Calculated properties

| Compound | Symmetry | System | Method | Remark | Result |
|---|---|---|---|---|---|
| BaTb2S4 | No. 62 | Tb-on-Ba antisite | DFT-HSE06 | 4f levels left out | trap level E_t − E_v (+/0) 2.55 eV; trap depth E_c − E_t (+/0) 0.03 eV |
| ordered Cd0.75Zn0.25S | No. 215 | Pr dopant on a Cd site | r2SCAN with HSE06 band edges | 4f levels left out | trap level E_t − E_v (+/0) 2.30 eV; trap depth E_c − E_t (+/0) 0.03 eV |
| hexagonal Ga2S3 | P61 | Mg on Ga's site, site 6a at 0.01 0.33 0 | DFT-HSE06 | further charges may be stable | trap level E_t − E_v (+/-) 0.67 eV; trap depth E_c − E_t (+/-) 2.25 eV |
| InGa2Sb3 | Cc | C on Sb's site, site 4a at 0.37 0.41 0.11 | r2SCAN+rVV10 with HSE06 band edges | - | trap level E_t − E_v (0/-) 0.01 eV; trap depth E_c − E_t (0/-) 0.63 eV |
| C-type Sc2O3 | - | Mn dopant on a Sc site, on the 24d position, fractional coordinates 0.29, 0, 0.25 | DFT-HSE06 | - | trap level E_t − E_v (+/0) 1.74 eV; trap depth E_c − E_t (+/0) 3.98 eV; trap level E_t − E_v (0/-) 3.00 eV; trap depth E_c − E_t (0/-) 2.72 eV |
| ordered Sr0.5Ca0.5O | No. 141 | Gd dopant on a Ca site | DFT-HSE06 | further charges may be stable; 4f levels left out | trap level E_t − E_v (+/0) 5.00 eV; trap depth E_c − E_t (+/0) 0.02 eV |
| Ba2BiInS5 | No. 36 | Mg dopant on an In site | r2SCAN+rVV10 with HSE06 band edges | further charges may be stable | trap level E_t − E_v (+/-) 0.49 eV; trap depth E_c − E_t (+/-) 1.79 eV |
| ceria (CeO2) | No. 225 | Ru interstitial defect | r2SCAN with HSE06 band edges | further charges may be stable | trap level E_t − E_v (4+/3+) 2.03 eV; trap depth E_c − E_t (4+/3+) 1.49 eV; trap level E_t − E_v (3+/2+) 2.21 eV; trap depth E_c − E_t (3+/2+) 1.30 eV |
| Sm2O2(CN2) | No. 164 | Zr dopant on a Sm site | r2SCAN with HSE06 band edges | 4f levels left out | trap level E_t − E_v (+/0) 4.16 eV; trap depth E_c − E_t (+/0) 0.89 eV |
| HgCd2Te2Se | No. 36 | Se vacancy | r2SCAN+rVV10 with HSE06 band edges | - | trap level E_t − E_v (2+/0) 0.33 eV; trap depth E_c − E_t (2+/0) 0.68 eV |
| β-Ga2O3 | C2/m | C on O's site next to Hf on Ga's site | DFT-HSE06 | the host may rearrange around C_O–Hf_Ga(+3); the host may rearrange around C_O–Hf_Ga(+2) | trap level E_t − E_v (3+/2+) 1.90 eV; trap depth E_c − E_t (3+/2+) 2.29 eV |
| lithium niobate-type MgTiO3 | - | N dopant on an O site | DFT-HSE06 | - | trap level E_t − E_v (3+/2+) 1.70 eV; trap depth E_c − E_t (3+/2+) 3.41 eV |